Simulation summary

At the DFT-r2SCAN level, chalcopyrite ZGP in I4̄2d (+0.5% biaxial strain in the (110) plane) shows a lowest optical phonon at the zone centre (negative if imaginary) of 102.0 cm⁻¹, a mean electronic relative permittivity of 10.61 and a long-wavelength refractive index (mean over directions) of 3.257. Measurements on unstrained ZnGeP2 (chalcopyrite, I-42d) find an electronic permittivity of 10.07 and a refractive index of 3.09.

According to DFT-r2SCAN, 1:2 ordered perovskite barium calcium tantalate has a lowest optical phonon at the zone centre (negative if imaginary) of 70.91 cm⁻¹.